Simulation summary

## Cs2Cu2ZrS4 (C222)
r²SCAN+rVV10 results
mean electron effective mass: 0.62 electron masses

## Sr3ZnAl3 (C2/m)
DFT (r2SCAN) results
shear modulus: 22.5 GPa
Young's modulus: 55.3 GPa
Poisson ratio: 0.23
density: 3.31 g/cm³
hydrostatic bulk modulus: 33.5 GPa
universal anisotropy index: 0.80

## SrAlPuO6 (P-31c)
DFT (r2SCAN) results
effective density of valence states at 300 K: 6.7e+19 per cm³
distance to the next valence band of its spin: 0.14 eV
distance to the valence top of the other spin: 0.12 eV

## tetragonal Ti₂W₂Rh (I4/mmm, #139)
DFT (r2SCAN) results
bulk modulus: 226 GPa

## VPd3Au2 (C2/m)
DFT (r2SCAN) results
states at Fermi level with spin-orbit coupling: 0.57 per eV per atom

## orthorhombic Zr₃Pd₂N (Cmmm, #65)
DFT (r2SCAN) results
unscreened plasma energy of free electrons: 3.34 eV
least unscreened plasma energy over polarisations: 2.88 eV
lowest plasmon: 12.66 eV
sunlight absorbed by an opaque piece: 44 %
daylight through a 10 nm film: 26 %
width of hyperbolic range: 0.00 eV

## monoclinic ordered LaSn₀.₅Si₀.₅ (P2₁/m, #11)
DFT (r2SCAN) results
states at the Fermi level per eV per atom of its element (La 5d): 0.77
states at the Fermi level per eV per atom of its element (La 4f): 0.071
states at the Fermi level per eV per atom of its element (Sn 5s): 0.013
states at the Fermi level per eV per atom of its element (Sn 5p): 0.23
states at the Fermi level per eV per atom of its element (Si 3p): 0.19

## Ac3ZnFe2O9 (P-3m1)
r²SCAN+U results
plasma frequency: 2.04 eV
rms Fermi velocity: 4.16 ×10⁵ m/s
resistivity times mean free path: 52.5 ×10⁻¹⁶ Ω m²
lowest plasma frequency: 2.03 eV
highest plasma frequency: 2.06 eV
resistivity times mean free path along best axis: 49.4 ×10⁻¹⁶ Ω m²

## Fr3TlAs (Cmcm)
r²SCAN+rVV10 results
states at the Fermi level: 0.55 per eV per atom

## monoclinic Fr₂SiS₃ (C2/m, #12)
r²SCAN+rVV10 shifted to the HSE06 gap results
onset of direct absorption at 1 per μm: 4.32 eV
calculated onset above band gap: 0.34 eV
onset of direct absorption at 10 per μm: 4.65 eV
direct absorption at 589 nm: 0.00 per μm
efficiency of an ideal solar cell 0.5 μm thick by direct absorption: 0.0 %

## monoclinic Cr₂P₅O₁₆ (P2/c, #13)
r²SCAN+U results
elastic constant (C46): 9.1 GPa

## orthorhombic WPd₄Cu (Pmmm, #47)
DFT (r2SCAN) results
interband ε2 (0.5 eV): 46
interband ε2 (0.75 eV): 39
interband ε2 (1 eV): 46
interband ε2 (1.25 eV): 51
interband ε2 (1.5 eV): 40
interband ε2 (2 eV): 30

## monoclinic Ti₂Nb₆Ru (C2/m, #12)
DFT (r2SCAN) results
resistivity times mean free path along worst axis: 12.0 ×10⁻¹⁶ Ω m²

## NaInSnS4 (I-4)
r²SCAN+rVV10 results
electron mass (in the ab plane): 0.33 m_e
electron mass (along c): 0.36 m_e

## cubic MnFeNiAl (F4̄3m, #216)
DFT (r2SCAN) results
bulk modulus: 168 GPa

## orthorhombic RbCdHfF₇ (Cmcm, #63)
r²SCAN shifted to the HSE06 gap results
refractive index at long wavelengths: 1.48
electronic permittivity: 2.20
refractive index at 589 nm: 1.49
birefringence at long wavelengths: 0.007
birefringence at 589 nm: 0.008
Abbe number: 89